DFT results

crystal, space group, system, theory, remark, result
wurtzite BeO, -, bismuth incorporated on the beryllium sublattice, HSE, a further charge may be stable, highest stable charge state 3 e; lowest charge state that is stable -5 e
Ta3N5 (amorphous), -, "reaction Ta-N + NH3 → Ta-NH2 + H-N of one molecule with one Ta-N bond, one bond selected for low ETS, r = 1.97 Å, CN(attacked Ta) = 5 N, CN(leaving N) = 3 Ta, θ(Ta–N–Ta) = 100° and 135° relative to the bond", r²SCAN+rVV10, a learned potential made the glass; other bonds change too, ΔZPE of the pre-reaction complex (vs. free molecule + bare glass) 0.14 eV
V2AlC, P63/mmc, interstitial Ge, r²SCAN, -, magnetic moment on the Ge atom 0 μ_B; defect relaxation volume 15.5 Å^3; closest Ge-Al contact 2.25 Å; closest Ge-V contact 2.67 Å
clean Ru(0001), -, "band of the C-C stretch of CH bonded to two C and two Ru (mixed with the Ru-C stretch of C bonded to two C and four Ru; bend of CH bonded to two C and two Ru; the lower in wavenumber of 2 such; one mode per cell) at the reacting site after the step RuCp2 → C10H9Ru* + H* (RuCp2 dissociates at a C-H bond of a ring), slab model with a cell area of 1.0 nm²", GGA-PBEsol, not checked against measurements; the product may have lower forms, IR intensity per cell with the field normal to the surface 1.4 km/mol
reaction Al(dmap)(CH3)* → Al(dmap)* + CH3* on Al-terminated Ni2Al3(10-11), -, dmap: 1-dimethylamino-2-propoxide, rev-vdW-DF2, -, "TS Al···C distance (bond cleavage) 2.44 Å; ν_imag of the transition state (magnitude, slab frozen) 42 1/cm; total net Bader charge of the adsorbed species in the TS geometry -0.84 e; ΔZPE‡ (forward) -0.03 eV"
bixbyite In2O3, Ia-3, "Zn on In's site next to Zn on In's site, charge 0, on the In site with 6 O at 2.13 to 2.23 Å", r²SCAN, -, "QTAIM charge of a single O atom 1.1 Å away from the defect centre -1.28 e; QTAIM charge of a single O atom 2.1 Å away from the defect centre -0.72 e; QTAIM charge of a single O atom 2.6 Å away from the defect centre -1.28 e; QTAIM charge of a single In atom 2.7 Å away from the defect centre 1.94 e; O Bader charge (mean of 2 atoms, 2.8 Å from defect centre) -1.27 e; QTAIM charge of a single In atom 3.0 Å away from the defect centre 1.93 e"
interstitial O near the interface of SiO2 on the polar faces of 4H-SiC, -, "0.6 Å into the amorphous SiO2 from interface 2, the C face, (000-1), of 4H-SiC against SiO2, bonded to 1 C + 2 Si at charge +2, bonded to 2 Si at charge -2, Fermi level at the VBM of 4H-SiC, against O2 molecules", r²SCAN, one site in one model; its depth differs with its charge; not checked against measurements, E_f (q = +2) -1.15 eV
polar orthorhombic (Pca21) Hf0.5Zr0.5O2 with Sc on 6.25% of the cation sites and Cl on 3.12% of the anion sites, -, "stress-free cell, one SQS of composition Hf15Zr15Sc2O62Cl2, uniform +P to -P reversal, polar ↔ spacer layers", r²SCAN+rVV10, not checked against measurements, polarisation switching barrier 83.2 meV per formula unit; total energy change on polarization reversal with the dopant configuration frozen 64.6 meV per formula unit; Ps = ΔP/2 along the c axis 48.4 μC/cm²
Al(N(CH3)2)2* + CuCl* → Al(N(CH3)2)2Cl* + Cu* over the η2-CuAl(001) surface terminated by Al and Cu (cell axes b < c < a), -, -, harmonic transition-state theory on rev-vdW-DF2, this method missed its lab check on barriers, "common logarithm of the rate constant of the forward reaction in s⁻¹ per site, at 200 °C and unit coverages 1.7; common logarithm of the rate constant of the forward reaction in s⁻¹ per site, at 300 °C and unit coverages 3.6; common logarithm of the rate constant of the forward reaction in s⁻¹ per site, at 400 °C and unit coverages 5.0; log10 of the reverse rate constant in s⁻¹ at 300 °C, per site at unit coverages 4.4"
gas-phase abstraction reaction of H atoms with RhH(PF3)4 to give Rh(PF3)4 and H2, -, -, ωB97X-D3(BJ), -, "length of the reacting Rh–H bond in the first reactant 1.59 Å; Rh-H Mayer BO (reacting bond, reactant 1) 0.77; Hirshfeld partial charge on the Rh atom of the first reactant -0.02 e"
orthorhombic HfO2, Pca2_1, "silicon incorporated on the hafnium sublattice neighboring an oxygen vacancy, charge -3, spin 1/2, on the O site with 3 Hf at a mean 2.10 Å, about C1 symmetry, nucleus: Hf with 6 O at 2.03 to 2.23 Å, 3.14 Å from the atom with the most spin", r²SCAN on HSE06 geometries, "hardly checked against measurements for such a metal; the electron may be partly the host's own; the orbital term is left out, and may be large; the isotropic part lacks core polarization", ¹⁷⁷Hf isotropic hyperfine parameter a_iso 197 MHz; ¹⁷⁷Hf dipolar HFC A_dip (A∥ = A_iso + 2A_dip) 9.37 MHz
hexagonal BN, -, "carbon incorporated on the boron sublattice, total spin moment of 1 μB in the 0 charge state and 0 μB in the -1 charge state", r²SCAN, "such barriers missed their lab check, and real ones can be far lower", "classical activation energy for electron capture at charge 0, from the CC diagram 0.16 eV; Marcus barrier for electron capture in charge state 0 0.17 eV"
cubic MgO, Fm-3m, "nitrogen incorporated on the oxygen sublattice neighboring a magnesium vacancy, charge -1, spin 1, about C2v symmetry, nucleus: O with 6 Mg at 2.08 to 2.14 Å, 2.93 Å from the atom with the most spin, mean of 2 alike", PBEsol on HSE06 geometries, -, ¹⁷O isotropic hyperfine coupling constant -2.51 MHz; ¹⁷O anisotropic hfi parameter (A∥ − a)/2 -4.90 MHz; ¹⁷O NQCC -1.02 MHz; spin density integrated over the atom's Voronoi cell 0.058 electrons
"Cl-covered Rh(111) at a coverage of 16.1 Cl atoms/nm², starting from the clean surface", -, "reaction HCl(g) → Cl(surface) + 1/2 H2(g), in-plane supercell area: 0.75 nm2", rev-vdW-DF2//r²SCAN+rVV10, "r2SCAN+rVV10 missed its lab check; a rebuilt layer, which a real surface needn't reach; r2SCAN+rVV10's magnetism here may be an artefact", mean reaction energy between zero coverage and this coverage -0.34 eV
wurtzite GaN, -, "calcium incorporated on the gallium sublattice neighboring calcium incorporated on the gallium sublattice, charge -1, spin 1/2, about Cs symmetry, nucleus: Ca with 5 N at 2.20 to 2.93 Å, part of the defect, 2.29 Å from the atom with the most spin", DD-PBE0 on HSE06 geometries, -, quadrupole coupling constant e²qQ/h of ⁴³Ca -4.16 MHz; spin density integrated over the atom's Voronoi cell 0.012 electrons
bare hexagonal La2O3(0001), -, "C atom (in C5H7O2; bonded to H and 2 C) of reacted acetylacetone (enol) (split into C5H7O2 (on La) and H (on O)), coverage 0.83 per nm²", r²SCAN on r²SCAN+rVV10 geometries, other products may be lower, C Bader charge (ground state) 0.02 e